Simulation summary

Compound & Symmetry & Case & Method & Remark & Ionization potential (IP) [eV] & expt. \\
\hline
hexagonal GaTe & P63/mmc & sheet, 1 layer & PBE+D3(BJ) & - & 5.32 & GaTe (C2/m): ionisation energy = 4.95 eV \\
WSiC2 & R3m & (11-20) face, 6.2 Å slab & DFT-PBEsol & - & 4.78 & - \\
GaB2As3 & Cmc2_1 & (110) face, 16.1 Å slab & DFT-PBEsol & - & 4.73 & - \\
lithium metasilicate (Li2SiO3) & Cmc2_1 & (110) face, 9.2 Å slab & DFT-r2SCAN & - & 7.12 & - \\
NaBiO2 & C2/c & (001) face, 4.8 Å slab & revPBE & - & 4.45 & - \\
orthorhombic lithium gallium sulfide & - & (010) face, 11.8 Å slab & DFT (LDA) & - & 6.55 & - \\
HInO2 & Pmn2_1 & (100) face, 10.0 Å slab & PBE+D3 & - & 6.49 & - \\
LiCuBr2 & P-4m2 & sheet, 1 layer & DFT-HSE06 & - & 6.71 & - \\
CdMgSTe & P3m1 & (11-20) surface, 8.6 Å film & PBE+D3 & - & 5.73 & - \\
cubic GeTe & Fm-3m & (100) surface, 6.0 Å film & DFT-PBEsol & - & 4.05 & - \\
MgGeN2 & P3m1 & (11-20) surface, 6.4 Å film & DFT-r2SCAN & - & 5.21 & - \\
r-boron nitride & - & 2D sheet, 2 ML & DFT (LDA) & doubtful & 5.99 & - \\
GeSiN2O & Cm & (010) face, 4.5 Å slab & HSEsol & - & 7.14 & - \\
potassium hydrogen sulfide (KHS) & P2_1/m & (010) face, 9.7 Å slab & PBE+D3 & - & 4.91 & - \\
ordered SnS1.5Se0.5 & Cm & 2D sheet, 2 ML & rev-vdW-DF2 & doubtful & 6.62 & - \\
gallium(III) arsenide (GaAs) & - & (110) face, 10.2 Å slab & HSE06@PBE & - & 5.28 & ionisation energy = 5.47 eV (single crystal, (110) face, cleaved surface, photoelectric yield spectra) \\